SnIn2O5 in Cmcm, No. 63
functional: r2SCAN
formation energy per atom: -1.80 eV/atom

GaFeMn4 in Immm, No. 71
functional: r²SCAN+rVV10
formation energy per atom: -0.09 eV/atom